Crystal	Case	Theory	Remark	Result
hydroxylated rutile SnO<sub>2</sub>(110) at terminal and bridging OH coverages of 4.7 and 4.7 per nm²	reaction O-ZnEt* + H2O → O-Zn(OH)* + C2H6 (co-reactant's ligand exchange; following O-H* + ZnEt2 → O-ZnEt* + C2H6; the grafted Zn is bonded to one O and one OH of the surface), 1.29 nm² supercell	RPBE//r2SCAN+rVV10	r2SCAN+rVV10 missed its lab check on barriers; a lower path may exist; other bonds change too; sensitive to the slab's thickness	reverse barrier (from the adsorbed products) 1.39 eV
O vacancy near the interface of orthorhombic HfO<sub>2</sub>(100) on amorphous SiO<sub>2</sub>	1.8 Å into the orthorhombic HfO2 from interface 1, total charge 0, reaction: the O vacancy + H2 → 2 H on its cations	r2SCAN+rVV10	one path at one site in one model; an end point may not be fully relaxed; more than one step, with one saddle converged; the path dips below its end; not checked against measurements	reverse barrier 1.55 eV
α-cristobalite SiO2(101) with 4.9 single silanols per nm²	reaction Sn-O-H* + SiH3(NiPr2) → Sn-O-SiH3* + HNiPr2 (next cycle's ligand exchange; following O-H* + SnCl4 → O-SnCl3* + HCl and then O-SnCl3* + H2O → O-SnCl2(OH)* + HCl and then O-SnCl2(OH)* + H2O → O-SnCl(OH)2* + HCl and then O-SnCl(OH)2* + H2O → O-Sn(OH)3* + HCl; the grafted Sn is bonded to one O and one OH of the surface), 1.63 nm² cell	rev-vdW-DF2//r2SCAN+rVV10	r2SCAN+rVV10 missed its lab check on barriers; a barrierless path may exist; other bonds change too; the starting surface has a lower form	reverse barrier (largest rise from a minimum to a saddle) 1.26 eV; overall barrier (largest rise from any state to a later one, desorption included) 0.82 eV
Ge(111), with one H on each top Ge atom	etch step (*Ge)Ge(OH)3 + HF(g) → *GeH + GeF(OH)3(g) (HF breaking the last Ge-Ge back bond; once the site has reacted with 2 H2O), 1.25 nm² cell	HSE06-D3(BJ)//r2SCAN+rVV10	r2SCAN+rVV10 missed its lab check on barriers; may include the relief of strain in an etched pit	reverse barrier (from the adsorbed products) 2.25 eV
amorphous Si3N4 with 4.3 NH2 and 4.3 NH per nm²	reaction NH2* + H2S → SH* + NH3 (surface group's replacement), cell area 1.16 nm²	RPBE//r2SCAN+rVV10	not checked against measurements; a higher saddle may lie on the way; its edge-sharing tetrahedra may be unusually reactive; one patch of a glass that a learned potential made; the by-product is still bonded	reverse barrier (from the adsorbed products) 0.15 eV
hydroxylated monoclinic HfO<sub>2</sub>(-111), with 2.3 terminal OH and 2.3 bridging OH per nm²	reaction O-H* + O-SiH(NMe2)2* → (O)2SiH(NMe2)* + HNMe2 (later ligand exchange; following O-H* + SiH(NMe2)3 → O-SiH(NMe2)2* + HNMe2; the grafted Si is bonded to one O of the surface), cell area 1.31 nm²	RPBE//r2SCAN+rVV10	r2SCAN+rVV10 missed its lab check on barriers; a higher saddle may lie on the way; other bonds change too; the by-product is still bonded	reverse barrier (from the adsorbed products) 0.22 eV
bare anatase TiO2(101)	reaction Ti(OiPr)4 → Ti(OiPr)3* + OiPr* (dissociative adsorption), 1.16 nm² cell	RPBE//r2SCAN+rVV10	r2SCAN+rVV10 missed its lab check on barriers; a higher saddle may lie on the way; crowded by its periodic images; the saddle covers only a later part of the step; the saddle covers only part of the step	reverse barrier 0.36 eV
AlN(0001)-(2×2):H with N adatoms	reaction Ga(C2H5)3(g) + H* → Ga(C2H5)2* + C2H6(g) (exchange with a surface group; the molecule's C atom bonds to the surface group's H atom, and the rest of the molecule stays on the surface) at a surface N adatom, 1.00 nm² supercell	rev-vdW-DF2//r2SCAN+rVV10	not checked against measurements; a higher saddle may lie on the way; a lower path may exist; the saddle covers only a later part of the step; the saddle covers only part of the step	reverse barrier (from the adsorbed products) 0.76 eV
otherwise hydrogen-terminated Si(110) surface	reaction AlCl3(g) → AlCl2* + Cl* (dissociative adsorption) at two bonded surface atoms (bare Si and bare Si), 1.25 nm² supercell	rev-vdW-DF2//r2SCAN+rVV10	r2SCAN+rVV10 missed its lab check on barriers; a higher saddle may lie on the way; the saddle covers only a later part of the step; the saddle covers only part of the step	reverse barrier 0.02 eV
a regular O atom near the interface of amorphous Al2O3 on SnO(001)	6.0 Å into the amorphous Al2O3 from interface 1, total charge +1, reaction: O-H → H on another O, sought towards the channel's middle	HISS	one path at one site in one model; the products have a lower arrangement; not checked against measurements	reverse barrier 0.18 eV; reaction energy (final less initial state) 0.56 eV
amorphous Si<sub>2</sub>N<sub>2</sub>O terminated with 1.7 NH<sub>2</sub>, 3.4 OH and 3.4 NH groups per nm²	etch step (*O)SiF3 + HF(g) + HF(g) → *OH + HF(g) + SiF4(g) (HF breaking the last Si-O back bond, with a second HF as the proton's relay; once the site has reacted with 2 HF; the site also has a dative bond to *NH2), at the Si that loses its 1.77 Å bond, starting from F at 1.64, 1.64, 1.67 Å, N at 1.75 Å and O at 1.77 Å, 1.18 nm² surface cell	HSE06-D3(BJ)//r2SCAN+rVV10	r2SCAN+rVV10 missed its lab check on barriers; a higher saddle may lie on the way; its edge-sharing tetrahedra may be unusually reactive; one patch of a glass that a learned potential made; one site of one small amorphous model; the by-product is still bonded; the reference surface relaxed to a lower form; the relay never takes the proton; the surface is metastable, as it has a lower form	reverse barrier (from the adsorbed products) 1.53 eV
(2×1) Si<sub>0.5</sub>Ge<sub>0.5</sub>(100) with one hydrogen atom chemisorbed on each atom of the surface dimers	etch step (*Si)Ge(OH)3 + H2O(g) + H2O(g) → *SiH + Ge(OH)4(g) + H2O(g) (H2O breaking the last Ge-Si back bond, with a second H2O as the proton's relay; once the site has reacted with 2 H2O), Ge center with bond distances of 1.78, 1.79 and 1.80 Å to O and 2.40 Å to Si before reaction, 2.40 Å bond cleaved, 1.22 nm² simulation cell	HSE06-D3(BJ)//r2SCAN+rVV10 with a CCSD(T) cluster correction	r2SCAN+rVV10 missed its lab check on barriers; may include the relief of strain in an etched pit; one random arrangement of the alloy; the relay never takes the proton	reverse barrier (from the adsorbed products) 2.23 eV